Calculated properties

## Cd2CoNPt [No. 123]
r2SCAN results
volume: 15 Å³/atom

## Al2S2Se2Zn [No. 81]
PBEsol results
remark: doubtful
hole mass (harmonic mean over directions): 0.498 m_e

## Co5Pd2Pt2 [No. 12]
PBEsol results
density: 13.23 g/cm³
mean distance to the nearest neighbour: 2.484 Å
lattice constant a: 10.96 Å
lattice constant b: 3.736 Å
lattice constant c: 5.801 Å
β of the conventional cell: 108.5 °

## AuRu5 [No. 123], using the Pt5Au cell parameters
PBEsol results
computed band gap: 0.0 eV